DFT results

Formula  Space group  Theory  Remark  Result
trigonal WSn₂SSe₅  P3m1  rVV10  -  elastic tensor component C33 40.82 GPa; elastic tensor component C44 10.66 GPa; ν_VRH 0.274
tetragonal TaNb₂Mn₃  P4/mmm  DFT-r2SCAN  without LO-TO splitting  top zone-centre optical mode 311 cm-1